Crystal & Space group & System & Functional & Result \\
\hline
MnFeS$_{2}$O$_{8}$ & C2/m, #12 & superlattice with 1/1 periodicity & DFT (PBE) & mean distance from Mn to its 6 nearest neighbours 2.218 Å; mean distance from Fe to its 6 nearest neighbours 2.160 Å \\
MnCrN$_{2}$F$_{2}$ & Cmm2, #35 & superlattice with 2/2 periodicity & DFT (PBEsol) & mean distance from Mn to its 6 nearest neighbours 2.007 Å \\